IrPTe (space group Pca2_1, no. 29) was studied in r2SCAN meta-GGA, where its bulk over shear modulus equals 1.47, its longitudinal sound speed equals 5.48 km/s, its transverse sound speed equals 3.27 km/s, its mean sound speed equals 3.62 km/s, its Debye temperature equals 406 K and its minimum lattice thermal conductivity equals 0.95 W/(m K).
In2NpBr8 (space group C2/m, no. 12) was studied in r2SCAN+rVV10 shifted to the HSE06 gap, where its calculated onset above band gap equals 0.33 eV, its onset of direct absorption at 10 per μm equals 3.88 eV, its direct absorption at 589 nm equals 0.00 per μm and its efficiency of an ideal solar cell 0.5 μm thick by direct absorption equals 9.6 %.